First-principles data

With r²SCAN, we obtain for the P–Be complex (P_{In}–Be_{In}) in InP (lowest formation energy configuration for each q) a (0/+) thermodynamic transition level above the valence band edge of 0.84 eV, a shift per unit pressure of the (+1/0) defect level measured from the valence band edge, ET − EV of 16 meV/GPa and a pressure dependence of the (+1/0) level depth below EC, d(EC − ET)/dP of 70 meV/GPa. Calculations on the Sc–Sc complex (Sc_{Zr}–Sc_{Zr}) in baddeleyite (ZrO2) (lowest formation energy configuration for each q) with HSE06 (remark: the pair may not be bound; its two charges lie on unlike sites or axes; not checked against measurements) yield a (2−/0) thermodynamic transition level above the valence band edge of 1.30 eV, a shift per unit pressure of the (0/-2) defect level measured from the valence band edge, ET − EV of 4 meV/GPa and a pressure dependence of the (0/-2) level depth below EC, d(EC − ET)/dP of -7 meV/GPa. With HSE06, we obtain for the Mn interstitial (Mn_{i}) in GaP (remark: a lower state may be missing; less sure for a partly filled d or f shell; this method missed its lab check) a (+/2+) thermodynamic transition level above the valence band edge of 1.26 eV, a (+/2+) thermodynamic transition level below the conduction band edge of 1.00 eV, a (0/+) thermodynamic transition level above the valence band edge of 1.92 eV and a (0/+) thermodynamic transition level below the conduction band edge of 0.34 eV. With r²SCAN with HSE06 band edges, we obtain for Ni on the Ga site (Ni_{Ga}) in ordered Ga0.25Al0.75P [P-43m] (atomically ordered alloy) (remark: less sure for a partly filled d or f shell; a charge may not be stable; this method missed its lab check) a (2−/−) thermodynamic transition level above the valence band edge of 2.02 eV and a (2−/−) thermodynamic transition level below the conduction band edge of 0.29 eV.